Simulation summary

With GGA-PBEsol, we obtain for the band of the C-C stretch of CH bonded to two C and Hf (the lower in wavenumber of 2 such; one mode per cell) at the reacting site after the step N-H* + HfCp(NMe2)3 → N-Hf(C5H5)(NMe2)2* + HNMe2 on β-Si3N4(0001) surface terminated with 6.0 NH2 and 6.0 NH per nm² (cell area 1.5 nm²) (remark: the product may have lower forms) a mean length of the bonds involved in the stretch of 1.417 Å.